First-principles data

Ge2 S1 Se1 [P2_1/m] by r2SCAN+rVV10 → formation enthalpy -0.24 eV atom⁻¹
Bi2 Eu1 Mg5 Sb2 [P-3m1] by r2SCAN meta-GGA → modulus of elasticity in shear 21.5 GPa, Young's modulus E 55 GPa
As1 O5 Ta1 [C2] by HSE06 hybrid DFT → computed VBM–CBM gap 5.10 eV
Co1 Ga3 Li3 Ni1 [R3m], no spin by r2SCAN meta-GGA → formation enthalpy -0.26 eV atom⁻¹
Br3 N1 W1 [P2_1/m] by r2SCAN+rVV10 → volume 28.1 Å³/atom
SrMg(CO3)2 [R-3] by HSE06 hybrid DFT → computed minimum direct band gap 7.27 eV
Al1 Cr1 F7 Tl1 [Pc] by r2SCAN+rVV10 → ρ_calc 5.47 g/cm3, E_hull (compound itself excluded from the hull) 7 meV/atom, cohesive energy (E_coh) 4.83 eV atom⁻¹
I6 Pb2 Pt1 [P2_1/c] by r2SCAN+rVV10 → E_hull (compound itself excluded from the hull) 34 meV/atom
B2 Co1 V3 [Amm2] by r2SCAN meta-GGA → volume 10.1 Å³/atom
Hg2 O1 [C2/c] by r2SCAN+rVV10 → bulk modulus 51 GPa
Ag6 F9 V2 [P3] by r2SCAN+rVV10 → magnetic moment 0.20 μ_B/atom
Cd1 O5 Sr2 Zr1 [Ima2] by r2SCAN meta-GGA → formation enthalpy -2.89 eV atom⁻¹